{"compound": "LiNbRuPb", "space_group": "F4̄3m, no. 216", "method": "rSCAN", "remark": "doubtful: it includes the strain energy of another functional's geometry", "formation energy from the elements [eV per atom]": -0.17}
{"compound": "Mg₂RuIrZn₂", "space_group": "Cm, no. 8", "system": "2/2 superlattice", "method": "DFT-PBEsol", "formation energy from the elements [eV per atom]": -0.11}
{"compound": "Nb4Se3S3", "space_group": "Pm", "system": "1 + 1 superlattice", "method": "r2SCAN+D3(BJ)", "remark": "doubtful: it includes the strain energy of another functional's geometry", "formation energy from the elements [eV per atom]": -1.17}
{"compound": "joséite-B (Bi₄Te₂S)", "method": "HSE06+D3(BJ)", "formation energy from the elements [eV per atom]": -0.25}
{"compound": "Pu₂Ir₃Rh₃B₄", "space_group": "P6/mmm, no. 191", "system": "2/2 superlattice", "method": "DFT-PBEsol", "formation energy from the elements [eV per atom]": -0.63}
{"compound": "WMoAsPBr₂", "space_group": "P3m1, no. 156", "system": "1/1 superlattice", "method": "r2SCAN+D3(BJ)", "formation energy from the elements [eV per atom]": -0.22}
{"compound": "Sr₂In₂Sn₃", "space_group": "C2/m, no. 12", "method": "rMS-RPBEl", "remark": "doubtful: it includes the strain energy of another functional's geometry", "formation energy from the elements [eV per atom]": -0.45}
{"compound": "Ca₂MgGa₇", "space_group": "P4̄m2, no. 115", "method": "PET-OMat-S (machine-learned potential)", "formation energy from the elements [eV per atom]": -0.37}
{"compound": "Sr₂CoGe", "space_group": "R3m, no. 160", "method": "vdW-DF2", "remark": "doubtful: it includes the strain energy of another functional's geometry", "formation energy from the elements [eV per atom]": -0.26}
{"compound": "Ge2AsP", "space_group": "Amm2", "system": "1 + 1 superlattice", "method": "RPA@r2SCAN", "formation energy from the elements [eV per atom]": 0.12}
{"compound": "RbGaAsH", "space_group": "P6₃mc, no. 186", "method": "DFT-r2SCAN", "formation energy from the elements [eV per atom]": -0.49}
{"compound": "Sc₆BC", "space_group": "P2/c, no. 13", "system": "2/2 superlattice", "method": "PET-OMat-S (machine-learned potential)", "formation energy from the elements [eV per atom]": -0.14}
{"compound": "MoWCr₂Ni₂", "space_group": "Imm2, no. 44", "system": "1/1 superlattice", "method": "SCAN", "remark": "doubtful: it includes the strain energy of another functional's geometry", "formation energy from the elements [eV per atom]": 0.09}
{"compound": "TiTaRe4", "space_group": "F-43m", "method": "DFT-r2SCAN", "formation energy from the elements [eV per atom]": -0.18}
{"compound": "La₂TaNbO₈", "space_group": "Cm, no. 8", "system": "1/1 superlattice", "method": "DFT-PBEsol", "formation energy from the elements [eV per atom]": -3.28}
{"compound": "ScCoBC", "space_group": "Pmm2, no. 25", "system": "2/2 superlattice", "method": "rVV10", "remark": "doubtful: it includes the strain energy of another functional's geometry", "formation energy from the elements [eV per atom]": -0.30}